First-principles data

[r2SCAN with HSE06 band edges] Ba2LaTaO6 in P2_1/c, barium-site vacancy (VBa) (remark: further charges may be stable): emission bandwidth at room temperature for electron capture by a center of charge -1 = 0.74 eV
[r²SCAN] Sr2Cu3O4Br2 (112) surface in I4/mmm, outermost layer Cu2O2, subsurface Sr and, on the other side, outermost layer Sr, subsurface CuO2Br2: mean specific surface energy = 0.75 J/m^2, mean tensile surface stress averaged over in-plane directions = 1.3 N/m
[HSE] brownmillerite Ca2FeGaO5 (100) surface, outermost layer 2 O, subsurface O, from the bulk band edges: ionization potential (IP) = 6.18 eV
[r2SCAN with HSE06 band edges] PZT 50/50 in R3m, ruthenium atom occupying a titanium lattice site (RuTi): (4+/3+) charge transition level above the VBM = 0.33 eV, (4+/3+) charge transition level below the CBM = 3.56 eV, (3+/2+) charge transition level above the VBM = 0.42 eV, (3+/2+) charge transition level below the CBM = 3.47 eV, (2+/+) charge transition level above the VBM = 0.44 eV, (2+/+) charge transition level below the CBM = 3.44 eV
[HSE] β-gallium oxide in C2/m, indium–carbon complex (InGa–CO) (remark: C_O–In_Ga(+4) may not be converged): net spin moment at charge +4 = 0 Bohr magnetons
[r2SCAN on a learned potential's paths] cubic copper diselenide, diffusion of interstitial copper, path: the easiest: migration energy barrier = 0.17 eV
[HSE] copper(I) phosphate (10-12) surface in P-3m1, outermost layer 2 Cu (out of Cu2O2), subsurface O, 2 O (out of Cu2O2) and Cu, from the bulk band edges: electron affinity χ = 3.68 eV
[HSE] quartz-type germanium dioxide, phosphorus atom occupying a germanium lattice site (PGe) (remark: the host may rearrange around P_Ge(-1)): (+/−) charge transition level above the VBM = 5.34 eV, (+/−) charge transition level below the CBM = 0.12 eV
[HSE] CdGaON in Pca2_1, oxygen-site vacancy (VO) (remark: further charges may be stable): (2+/0) charge transition level above the VBM = 0.96 eV, (2+/0) charge transition level below the CBM = 0.69 eV
[r2SCAN with HSE06 band edges] K5Y2Si4O13F in P21/m, Cl on O's site, site 2e at 0.72 0.25 0.49: ZPL energy for hole capture by the -1 charge state = 4.36 eV, structural relaxation energy after a defect of charge -1 captures a hole = 1.80 eV, average phonon energy ⟨ħω⟩ for hole trapping at a defect of charge -1 = 62 meV, lower bound on the electron–phonon coupling strength (Huang–Rhys S) for hole capture at defect charge -1 = 28.9, classical barrier for nonradiative hole capture in charge state -1 = 0.91 eV, peak photon energy emitted if hole capture by the -1 charge state is radiative = 2.56 eV
[HSE] alpha-V2O5 in Pmmn, interstitial H: emission linewidth at room temperature for hole capture by the 0 charge state = 0.68 eV
[r2SCAN with HSE06 band edges] silver orthosilicate in P4_2/n, silicon-site vacancy (VSi) (remark: further charges may be stable): unpaired electron count at charge +1 = 1, unpaired electron count at charge -2 = 0.00, unpaired electron count at charge -3 = 1
[r²SCAN] Li2Pt in P6/mmm, (11-20) surface, ending in Li2Pt over Li2Pt: workfunction = 3.46 eV
[r2SCAN+rVV10 with HSE06 band edges] SnB2O3F2 in P31m, oxygen interstitial (O_i) (remark: further charges may be stable): ZPL energy for hole capture by the -1 charge state = 3.01 eV, structural relaxation energy after a defect of charge -1 captures a hole = 1.91 eV, average phonon energy ⟨ħω⟩ for hole trapping at a defect of charge -1 = 53 meV, lower bound on the electron–phonon coupling strength (Huang–Rhys S) for hole capture at defect charge -1 = 36.0, classical barrier for nonradiative hole capture in charge state -1 = 0.16 eV, peak photon energy emitted if hole capture by the -1 charge state is radiative = 1.10 eV
[HSE] tricalcium tungstate in R-3, fluorine atom occupying an oxygen lattice site (FO), Wyck. 18f, x/a = 0.03, y/b = 0.19, z/c = 0.4 (remark: further charges may be stable): (+/0) charge transition level above the VBM = 4.09 eV, (+/0) charge transition level below the CBM = 0.78 eV
[r²SCAN] Y3Ni2In3 (11-20) surface in P-62m, outermost layer Y, subsurface 2 Ni: workfunction = 3.64 eV